rhombohedral perovskite LaAlO3, Ca-for-La substitution by HSE06 hybrid DFT (remark: shallow levels aren't counted) => highest stable charge state q_max 1 e, lowest stable charge state -1 e